Ti<sub>6</sub>CN<sub>3</sub> [P2<sub>1</sub>/m, monoclinic] was studied in r²SCAN, where its V/N equals 11 Å³/atom.

CrRuSbO<sub>7</sub> [Pc, monoclinic] was studied in r2SCAN+U+rVV10, where its density equals 6.05 g/cc, its decomposition energy (negative if stable) equals 64 meV/atom and its density of states at the Fermi level equals 0.31 per eV per atom.

Within r²SCAN, Au3IrOF4 [P-1] (remark: the magnetic order is undecided) is found to have a total magnetic moment per atom of 0.2 μB/atom.

SiSe3 [C2/m] was studied in r2SCAN+rVV10, where its formation energy from the elements equals -0.3 eV/atom.

Within r2SCAN+U, Mg<sub>11</sub>Ni<sub>2</sub>Mn<sub>7</sub>Ge<sub>10</sub>O<sub>40</sub> [R-3m, rhombohedral] is found to have a V/N of 10 Å³/atom.

IrVO3 [P-31m] was studied in r²SCAN, where its calculated bandgap energy equals 0.0 eV.

Within r²SCAN, Ho2Fe2Ge2C [C2/m] (remark: 4f moments left out) is found to have a total magnetic moment per atom of 0.0 μB/atom.

Cr<sub>2</sub>Mn<sub>3</sub>H<sub>5</sub> [C2/m, monoclinic] was studied in r²SCAN, where its V/N equals 7 Å³/atom.

Within r²SCAN, ThFe<sub>2</sub>Ge<sub>2</sub> [I4/mmm, tetragonal] is found to have a density of 9.21 g/cc, a decomposition energy (negative if stable) of -7 meV/atom, a cohesive energy per atom of 5.03 eV/atom and a density of states at the Fermi level of 0.36 per eV per atom.

Ba<sub>2</sub>AgTaO<sub>5</sub> [Cmcm, orthorhombic] was studied in r²SCAN, where its total magnetic moment per atom equals 0.0 μB/atom.

MgB2O4 [I-4] was studied in HSE06, where its calculated bandgap energy equals 8.6 eV.

La<sub>4</sub>SbO<sub>4</sub>I [C2/m, monoclinic] was studied in r²SCAN, where its electronic part of the relative permittivity at the r²SCAN level equals 7.11.

Mo<sub>4</sub>Ir<sub>5</sub>Ge [Pmma, orthorhombic] was studied in r²SCAN, where its V/N equals 15 Å³/atom.

Co<sub>4</sub>GaGe<sub>3</sub> [R3, rhombohedral] was studied in r²SCAN, where its bulk modulus equals 172 GPa.

Within HSE06, Rb3AsTeSeS2 [Pnma] is found to have a calculated minimum direct energy gap of 2.53 eV, a density of 3.26 g/cc and a decomposition energy (negative if stable) of 28 meV/atom.

Within r2SCAN+U, Mg<sub>7</sub>Mn<sub>2</sub>V<sub>3</sub>O<sub>12</sub> [P-1, triclinic] is found to have a total magnetic moment per atom of 0.0 μB/atom.